Formula; Symmetry; Theory; Volume [Å³/atom]
RhNi3Pt; Cm; PBEsol; 12.1
RhIr3Sr2; R-3m; PET-MAD-S 1.6 (machine-learned potential); 19.0
ScAlAs2S8; P-4; r²SCAN+D3(BJ)-ATM; 24.8
Hf3Si2; P4/mbm; SevenNet-0 (machine-learned potential); 18.2
YMgGe; I4/mmm; PET-OMAD-S (machine-learned potential); 21.6
MoSi2-type AlAu2; I4/mmm; EAM (force field); 17.4
Co2NiCu; R3m; PBEsol; 10.6
Si4CGe3; P-4m2; r2SCAN; 18.1
Al3AgCo2; P4/mmm; HSE06; 13.0
In2CdSiAs4; I-42m; HSE06; 26.1
PbSn3Rh2; Fmm2; PBEsol; 19.9
Sr2AsI; R-3m; PBEsol; 34.6
stannite InZn2CuS4; I-42m; MACE-MPA-0 (machine-learned potential); 21.1
LaAuIn3; Fmm2; PET-OMAD-S (machine-learned potential); 25.0
TiPd3Zn2; P4/mmm; PBEsol; 14.1
Li2RaSiS4; I-42m; r2SCAN; 22.9